tetragonal AlGa4La2LuO12 in I41/acd by DFT-r2SCAN -> hydrogenic donor ionization energy ED 35.5 meV, orbit radius of a donor electron in the hydrogenic model 14.8 Å, total (electronic + ionic) dielectric constant ε0 for screening of a point charge 13.6
trigonal hafnium titanium niobium carbide Hf2TiNb4C5 in P-3m1 by DFT-r2SCAN -> atomic volume 12.9 A^3/atom
ZnMnN2 in P3m1 by DFT-r2SCAN -> formation energy from the elements -0.28 eV/atom
MoSi in P4/nmm, (001) surface by DFT-r2SCAN -> work function Φ 4.33 eV
hexagonal lithium magnesium telluride Li6MgTe4 in P63mc, (11-20)-oriented surface by DFT-r2SCAN -> surface energy per unit area 0.25 J m⁻²
orthorhombic lanthanum tantalate by DFT-r2SCAN -> formation energy from the elements -3.52 eV/atom
trigonal Bi18CIn5Zr30 in P-31m, (0001)-oriented surface by DFT-PBEsol -> surface energy per unit area 1.16 J m⁻²
orthorhombic barium lead aluminum oxide BaPbAl4O8 in Pmn21 by DFT-r2SCAN -> magnetic moment 0.00 μB per atom